Computed values

compound; space group; case; method; result
CdMnSeTe; R3m; no spin; PBEsol; "lattice constant a 3.969 Å; density 6.479 g/cm³; mean distance to the nearest neighbour 2.423 Å"
monoclinic Ga1 N5 Sc2 Y2; No. 8; -; PBEsol; hole mass (harmonic mean over directions) 0.623 m_e